Computed values

[HSE06 on r2SCAN geometries] amorphous InGaZnO4, In atom (bonded to 6 O at 2.08 to 2.58 Å), defect-free, quenched sample 3 (remark: such values missed their lab check, which had only other elements; a learned potential made the glass): quadrupole coupling C_Q of ¹¹⁵In = 423 MHz